First-principles data

At the HISS level, HgCd4S3Te2 (R3m, rhombohedral) shows a calculated band gap of 0.65 eV.